| Crystal | Symmetry | System | Functional | Result |
|---|---|---|---|---|
| intermetallic Ti<sub>2</sub>RuPtBi<sub>2</sub> | I-42d, tetragonal | - | HSE | calculated E<sub>g</sub> 1.31 eV |
| (100) Ag<sub>2</sub>SnS<sub>2</sub>Te surface | Cmc2<sub>1</sub>, orthorhombic | 6.1 Å thick | HISS | EA 3.82 eV |
| intermetallic LaCuIn | P31m, trigonal | Mg<sub>In</sub> defect, site fraction 1/9 | BLYP | average DOS within approximately ±0.4 eV of the Fermi level 0.715 states/eV per atom |
| rhombohedral CdSnO<sub>3</sub> | - | Rh<sub>Cd</sub> defect, site fraction 1/8 | r²SCAN | a-axis lattice constant 5.480 Å; c-axis lattice parameter 14.85 Å; avg. dopant–NN distance (6 neighbors) 2.160 Å; ΔV<sub>atom</sub>/V<sub>atom</sub> -1.042 % |
| (11-20) In<sub>2</sub>Ga<sub>2</sub>BAs<sub>5</sub> surface | R3m, rhombohedral | 8.0 Å thick | r²SCAN+D3(BJ) | IP 5.05 eV |
| Cu<sub>2</sub>HgSnS<sub>2</sub>Te<sub>2</sub> | Fmm2, orthorhombic | Ga<sub>Hg</sub> defect, site fraction 1/4 | HSE | average DOS within approximately ±0.4 eV of the Fermi level 0.060 states/eV per atom |
| Mg2La8In | C2/m | (001) surface, 15.2 Å film | r²SCAN | average DOS within approximately ±0.2 eV of the Fermi level 1.108 states/eV per atom |
| strontium silver selenide (SrAg<sub>5</sub>Se<sub>4</sub>) | Immm, orthorhombic | - | r²SCAN | average DOS within approximately ±0.2 eV of the Fermi level 0.462 states/eV per atom |